| Compound | Space group | Method | Result |
|---|---|---|---|
| CaHfB2O6 | R-3, No. 148 | DFT (r2SCAN) | absolute value of the nuclear quadrupole coupling constant of hafnium 593 MHz; highest ν_NQR(Hf) 127 MHz; main component Vzz of the EFG tensor at B 2.74 ×10²¹ V/m²; boron electric field gradient (EFG) asymmetry parameter 0.00; absolute value of the nuclear quadrupole coupling constant of boron 2.69 MHz; highest ν_NQR(B) 1.35 MHz |
| Ti4AlSi7 (titanium aluminum silicide) | I-4m2, No. 119 | DFT (r2SCAN) | main component Vzz of the EFG tensor at Al -0.59 ×10²¹ V/m²; aluminum electric field gradient (EFG) asymmetry parameter 0.00; absolute value of the nuclear quadrupole coupling constant of aluminum 2.09 MHz; highest ν_NQR(Al) 0.626 MHz |
| RbGaZrCl6 (rubidium gallium zirconium chloride) | P-31c, No. 163 | r²SCAN+rVV10 | main component Vzz of the EFG tensor at Cl 4.86 ×10²¹ V/m²; chlorine electric field gradient (EFG) asymmetry parameter 0.74; absolute value of the nuclear quadrupole coupling constant of chlorine 9.60 MHz; highest ν_NQR(Cl) 5.22 MHz |
| Ag2HgSnS4 | I-42m | r²SCAN+rVV10 shifted to the HSE06 gap | RI at 589 nm (polarization ⊥ c) 2.73; nc(589 nm) 2.92 |
| Y-Rh-Ir-Al compound Y2RhIrAl4 | Amm2, No. 38 | DFT (r2SCAN) | main component Vzz of the EFG tensor at Rh 3.83 ×10²¹ V/m²; rhodium electric field gradient (EFG) asymmetry parameter 0.53 |
| RbPbTaS4 (rubidium lead tantalum sulfide) | P21/m, No. 11 | r²SCAN+rVV10 | S 3p electron count per atom (filled states) 4.7; occupied S 3p band center relative to the valence band maximum -1.72 eV |
| C14H8Cl2 | P-1 | r²SCAN+rVV10 shifted to the HSE06 gap | calculated optical absorption onset relative to Eg 0.09 eV; optical absorption edge at 10 μm⁻¹ (direct transitions only) 2.49 eV; α_dir(589 nm) 0.00 per μm; ideal PCE at 0.5 μm absorber thickness (direct transitions only) 13.3 % |
| Sc-Ti-Pd compound Sc5TiPd6 | Immm, No. 71 | DFT (r2SCAN) | V/N 17.6 Å³/atom |
| AgHfCl6 (silver hafnium chloride) | C2/m, No. 12 | hybrid DFT (HSE06) | calculated band gap Eg 1.43 eV |
| C15H17CuN5O | P21 | r²SCAN+rVV10 shifted to the HSE06 gap | principal index of refraction at λ = 589 nm with vibration direction 14° from c 1.78; index of refraction along b at a wavelength of 589 nm 1.99; RI at 589 nm (vibration direction 29° from a) 2.13 |
| Ti2V2O7 | C2/m | hybrid DFT (HSE06) | largest magnitude of the magnetisation integrated over one V-centred atomic sphere 1.54 μ_B |
| Cs2CuBr4 (cesium copper bromide) | P4/mmm, No. 123 | r²SCAN+rVV10 | calculated band gap Eg 1.03 eV |